Calculated properties

compound & space group & system & method & result \\
\hline
clinopyroxene NaMnGe2O6(110) & - & O-terminated, with MnO beneath & r2SCAN+U & outward relaxation of surface O atoms relative to the slab center 0.04 Å \\
CsCeF5 & P21/c & (001) surface, ending in CsF over Cs & r²SCAN & outward relaxation of surface Cs atoms relative to the slab center 0.04 Å; outward relaxation of surface F atoms relative to the slab center -0.52 Å \\
Sc5Pd4Si6(001) & #71 & Sc-terminated, with 2 Pd beneath & r²SCAN & outward relaxation of surface Sc atoms relative to the slab center -0.10 Å \\
NiIr2(110) & #71 & NiIr2-terminated, with NiIr2 beneath & r²SCAN & outward relaxation of surface Ni atoms relative to the slab center -0.02 Å; outward relaxation of surface Ir atoms relative to the slab center -0.05 Å \\
tr3-calcium disilicide(10-11) & - & Si-terminated, with Ca beneath & r²SCAN & outward relaxation of surface Si atoms relative to the slab center -0.14 Å \\
orthorhombic strontium digermanide(100) & - & Sr-terminated, with Ge beneath & r²SCAN & outward relaxation of surface Sr atoms relative to the slab center -0.25 Å \\
cubic Laves phase NpRu2(100) & - & terminated by a half layer of Np, with 2 Ru beneath & r²SCAN & outward relaxation of surface Np atoms relative to the slab center -0.22 Å \\
ZrCuSiAs(102) & #129 & CuSi-terminated, with Zr beneath & r²SCAN & outward relaxation of surface Si atoms relative to the slab center -0.11 Å; outward relaxation of surface Cu atoms relative to the slab center -0.23 Å \\
FeSnF6(110) & #2 & F-terminated, with 2 F beneath & r2SCAN+U & outward relaxation of surface F atoms relative to the slab center 0.01 Å \\
potassium tetrachloropalladate(II) (K2PdCl4) & #123 & (111) surface, Cl-terminated, with K2PdCl2 beneath & r2SCAN+rVV10 & outward relaxation of surface Cl atoms relative to the slab center -0.06 Å \\
YAgW2O8 & C2/m & (110) surface, ending in O over O and YAgO2 & r²SCAN & outward relaxation of surface O atoms relative to the slab center -0.08 Å \\
Rb4P2S6·6H2O & P21/c & (100) surface, ending in half a plane of H over H, O, H, O, H, half a plane of H and Rb & r²SCAN & outward relaxation of surface H atoms relative to the slab center -0.24 Å \\
TiNb5C4 & C2/m & (100) surface, ending in Nb2C over TiNbC2 & r²SCAN & outward relaxation of surface Nb atoms relative to the slab center -0.10 Å; outward relaxation of surface C atoms relative to the slab center 0.07 Å \\
CaMg5Se6 & C2/m & (10-1) surface, ending in Se over CaMg5Se4 & r²SCAN & outward relaxation of surface Se atoms relative to the slab center 0.08 Å \\
BaCaAu3 & Cmcm & (010) surface, ending in Ca over Au & r²SCAN & outward relaxation of surface Ca atoms relative to the slab center -0.05 Å \\
Na3NiH5(100) & #63 & NaH-terminated, with NaNiH3 beneath & r²SCAN & outward relaxation of surface H atoms relative to the slab center -0.06 Å; outward relaxation of surface Na atoms relative to the slab center -0.18 Å \\
Ti2Mo2C3 & C2/m & (001) surface, ending in Mo over C & r²SCAN & outward relaxation of surface Mo atoms relative to the slab center -0.13 Å \\
Rb2UO2Cl4·2H2O(1-10) & #2 & O-terminated, with H beneath & r²SCAN & outward relaxation of surface O atoms relative to the slab center -0.17 Å \\
Hf2Ta2C3(001) & #12 & Hf-terminated, with C beneath & r²SCAN & outward relaxation of surface Hf atoms relative to the slab center -0.12 Å \\
double perovskite Ca2MnWO6(010) & - & O-terminated, with O beneath & r2SCAN+U & outward relaxation of surface O atoms relative to the slab center -0.13 Å \\
antiperovskite Sc3InN(110) & #221 & terminated by a half layer of Sc, with ScInN beneath & r²SCAN & outward relaxation of surface Sc atoms relative to the slab center -0.23 Å \\
TbCo2Si2 & I4/mmm & (001) surface, ending in half a plane of Tb over Si & r²SCAN & outward relaxation of surface Tb atoms relative to the slab center -0.34 Å \\
Co2GaGe2(10-10) & #164 & terminated by a half layer of Ga, with CoGe beneath & r²SCAN & outward relaxation of surface Ga atoms relative to the slab center -0.06 Å \\
Pr5Sn3(10-11) & #193 & terminated by a half layer of Pr, with Sn, Pr, PrSn, Pr, Sn and 2 Pr beneath & r²SCAN & outward relaxation of surface Pr atoms relative to the slab center -0.37 Å \\